[WC] La2ScInO6(010) surface [P21/c, no. 14], 11.7 Å thick film: electron affinity = 2.67 eV
[SCAN] HfZrO4(010) surface [Pc, no. 7], 5.0 Å thick film: electron affinity = 3.71 eV
[HSE06@PBE] Li2TaNbO6 [R-3], (11-20) surface, 10.3 Å film: electron affinity = 3.13 eV
[PBEsol] diamond-cubic Ge(111) surface [Fd-3m, no. 227], H-capped slab of thickness 9.9 Å: electron affinity = 4.02 eV
[PBE] In2AlN3(100) surface [Cmc21, no. 36], 5.1 Å thick film: electron affinity = 4.46 eV
[PBE] HfTa2O6 [P-3m1], (10-10) surface, 6.3 Å film: electron affinity = 4.73 eV
[rev-vdW-DF2] SnBiSbTe4 [R3m, no. 160], two-dimensional structure, layer count 1: electron affinity = 4.51 eV
[PBEsol] Zn5Se3Te2(100) surface [Imm2, no. 44], 6.2 Å thick film: electron affinity = 3.75 eV
[PBEsol] tetragonal γ-LiAlO2(001) surface, 14.1 Å thick film: electron affinity = 2.47 eV
[revTPSS] In5P2As2Sb(100) surface [I-4m2, no. 119], 8.6 Å thick film: electron affinity = 3.85 eV
[HSE06+D3(BJ)] zinc-blende CuCl [F-43m], (110) surface, 9.6 Å film: electron affinity = 3.77 eV
[PBEsol] In3NP2 [P3m1], (11-20) surface, 5.9 Å film: electron affinity = 4.50 eV
[HSE06@PBE] GeBiSbTe4 [R3m, no. 160], two-dimensional structure, 2 ML (remark: doubtful): electron affinity = 4.07 eV
[HSE06@PBE] Pb2SSe(110) surface [P4/mmm, no. 123], 6.0 Å thick film: electron affinity = 2.72 eV
[PBEsol+D3] theta-Al2O3(001) surface, 16.5 Å thick film: electron affinity = 3.99 eV; vs lab value: Al2O3 (amorphous): electron affinity 3 eV
[PBEsol] AuAlTe2(11-20) surface [R3m, no. 160], 8.9 Å thick film: electron affinity = 3.98 eV
[RPBE] WMoTe4 [Cm, no. 8], two-dimensional structure, layer count 1: electron affinity = 3.55 eV
[r2SCAN] rutile (TiO2), (001) surface plane, 4.4 Å thick film: electron affinity = 3.87 eV; vs lab value: TiO2 (rutile, P42/mnm): electron affinity 4 eV (single crystal, derived from Au barrier height, assuming effective mass 9 m0, Au Schottky barrier)
[PBE+D3] Ag3Br2I(110) surface [I4/mmm, no. 139], 11.6 Å thick film: electron affinity = 3.89 eV
[r²SCAN+rVV10] BiSbTe3 [R3m, no. 160], two-dimensional structure, layer count 1 (remark: doubtful): electron affinity = 4.33 eV
[LDA] MoSSe [Cm], sheet, 2 layers (remark: doubtful): electron affinity = 4.34 eV
[LDA] InGaAlP3(010) surface [Imm2, no. 44], 7.9 Å thick film: electron affinity = 4.44 eV
[PBEsol] scheelite-type HfGeO4(001) surface, 10.4 Å thick film: electron affinity = 3.85 eV
[PBEsol+D3(BJ)] CdCl2 [R-3m, no. 166], two-dimensional structure, 2 ML: electron affinity = 4.11 eV
[PBE] phenacite-type Ge3N4(0001) surface, 4.7 Å thick film: electron affinity = 5.77 eV
[HSE06@PBE] Rh2S3, film, in (0001) orientation,, around 8 Å in thickness: electron affinity = 4.97 eV
[r2SCAN] ScGeBiTe4 [R3m, no. 160], two-dimensional structure, layer count 1 (remark: doubtful): electron affinity = 4.96 eV
[PBEsol] MgTiO3, neutral Mg on the Ti site in a sheet, 30-site supercell (remark: doubtful): electron affinity = 4.87 eV
[PBE] Pt2S2SeTe [P3m1, no. 156], two-dimensional structure, layer count 1 (remark: doubtful): electron affinity = 5.45 eV
[rev-vdW-DF2] r-BN [R3m], sheet, 4 layers (remark: doubtful): electron affinity = 2.01 eV; vs lab value: BN (cubic, F-43m): electron affinity -0.3 eV
[PBE+D3(BJ)] In2AsSb(11-20) surface [P3m1, no. 156], 8.9 Å thick film: electron affinity = 3.93 eV
[PBEsol+D3(BJ)] MgPbO2(100) surface [P4/nmm, no. 129], 9.6 Å thick film: electron affinity = 3.37 eV